- H interstitial in amorphous SnO₂, N = 156 atoms, sample 3, E_F − E_CBM = 0, with respect to ½H₂: HSE06 (remark: a learned potential made the glass; the activation energy is too high, to judge by measurements on In-Ga-Zn oxides) combined formation (lowest) and long-range migration energy, E_f + E_b, in the +1 charge state -0.62 eV
- interstitial H in amorphous In2O3 (in cells of 150 atoms), mean over samples, E_F = E_c, versus ½H₂: r2SCAN (remark: a learned potential made the glass; the activation energy is too high, to judge by measurements on In-Ga-Zn oxides) combined formation (lowest) and long-range migration energy, E_f + E_b, in the +1 charge state -0.46 eV